{"compound": "(110)Si/SiO2 structure", "system": "Si atom (bonded to 3 O at 1.61 to 1.64 Å and 1 Si at 2.43 Å; 1.3 Å from the defect's centre; 0.6 Å into the amorphous SiO2 from the interface) at an O vacancy (charge 0; 0.2 Å into the amorphous SiO2 from the interface) in a stack", "method": "HSE06 ΔSCF", "remark": "atoms' shifts narrowly missed their lab check; one small model of the interface; the frozen core made Si's shifts 12% too large in test molecules", "core-level Si 2p binding-energy shift (relative to the same atom without the defect) [eV]": -0.67}